{"formula": "OH-terminated amorphous SiO2 (4.1 OH nm⁻²)", "case": "etch step (*O)3SiF + FNO(g) → (*O)2SiF2 + *ONO (FNO breaking the Si-O back bond), Si site with initial bond lengths Si-F 1.58 Å and Si-O 1.60, 1.61, 1.63 Å, breaking the 1.60 Å bond, 1.45 nm² cell", "xc": "transition-state theory on rev-vdW-DF2//r2SCAN+rVV10", "remark": "r2SCAN+rVV10 missed its lab check on barriers; a lower path may exist; one patch of a glass that a learned potential made; one site of one small amorphous model; the reference surface relaxed to a lower form; the surface is metastable, as it has a lower form", "log₁₀ of the barrier-crossing rate (s⁻¹ per free site) from the gas phase at 25 °C and 1 Torr": -1.3, "log₁₀ of the barrier-crossing rate (s⁻¹ per free site) from the gas phase at 250 °C and 1 Torr": -0.2, "log₁₀ of the barrier-crossing rate (s⁻¹ per free site) from the gas phase at 600 °C and 1 Torr": 0.6, "log10(k/s⁻¹) for barrier crossing from the adsorbed state at 25 °C": 2.3, "log10(k/s⁻¹) for barrier crossing from the adsorbed state at 250 °C": 6.1, "log10(k/s⁻¹) for barrier crossing from the adsorbed state at 600 °C": 8.1}
{"formula": "2×2 adatom structure of clean Si(111)", "case": "reaction PH3(g) → PH2* + H* (dissociative adsorption; PH2 goes to the Si rest atom and H to the Si adatom) at an adatom and the nearest rest atom (bare Si and bare Si), lateral cell area of 1.54 nm²", "xc": "transition-state theory on r2SCAN+rVV10", "remark": "this method missed its lab check on barriers; the path was followed in a higher electronic state", "log10 r (r in s⁻¹ per free site), from the gas phase at 1 Torr and 400 °C": 4.1, "log10 r (r in s⁻¹ per free site), from the gas phase at 1 Torr and 600 °C": 3.6, "log10 r (r in s⁻¹ per free site), from the gas phase at 1 Torr and 800 °C": 3.3, "log10 r (r in s⁻¹ per free site), from the gas phase at 1 Torr and 1000 °C": 3.2}
{"formula": "otherwise H-covered Si(001)-2×1 with rebonded SB steps", "case": "reaction Ge2H6(g) → GeH3* + GeH3* (dissociative adsorption; GeH3 goes to the Ge atom and GeH3 to the Si atom) at two neighbouring rebonded atoms at a step's foot (bare Si and bare Ge), 4.73 nm² cell", "xc": "transition-state theory on RPBE//r2SCAN+rVV10", "remark": "r2SCAN+rVV10 missed its lab check on barriers", "log10 r (r in s⁻¹ per free site), from the gas phase at 1 Torr and 400 °C": -3.3, "log10 r (r in s⁻¹ per free site), from the gas phase at 1 Torr and 600 °C": -2.2, "log10 r (r in s⁻¹ per free site), from the gas phase at 1 Torr and 800 °C": -1.4, "log10 r (r in s⁻¹ per free site), from the gas phase at 1 Torr and 1000 °C": -0.8}
{"formula": "(2×1)-reconstructed Ge(100) surface with each dimer atom capped by a single Cl", "case": "etch step (*Ge)2(*GeCl)GeCl + MeOH(g) → (*Ge)2(*GeCl)Ge(OCH3) + HCl(g) (MeOH replacing Cl), 1.28 nm² slab model", "xc": "transition-state theory on RPBE//r2SCAN+rVV10", "remark": "r2SCAN+rVV10 missed its lab check on barriers; the products lie above the transition state; the saddle may be that of another motion", "log₁₀ of the barrier-crossing rate (s⁻¹ per free site) from the gas phase at 25 °C and 1 Torr": -15.8, "log₁₀ of the barrier-crossing rate (s⁻¹ per free site) from the gas phase at 250 °C and 1 Torr": -8.5, "log₁₀ of the barrier-crossing rate (s⁻¹ per free site) from the gas phase at 600 °C and 1 Torr": -4.5}
{"formula": "bare m-HfO2(001) surface", "case": "etch step CF3I(g) → CF3 (on 1 O) + I (on 2 Hf) (CF3I breaking its C-I bond), A = 1.06 nm² per surface cell", "xc": "transition-state theory on ωB97M-V//r2SCAN+rVV10", "remark": "not checked against measurements; the surface is metastable, as it has a lower form", "log10 r (r in s⁻¹ per free site) from the gas phase at 1 Torr, 250 °C": -11.8, "log10 r (r in s⁻¹ per free site) from the gas phase at 1 Torr, 600 °C": -6.5, "log10(k/s⁻¹) from the adsorbed state at 25 °C": -21.4, "log10(k/s⁻¹) from the adsorbed state at 250 °C": -6.9, "log10(k/s⁻¹) from the adsorbed state at 600 °C": 0.8}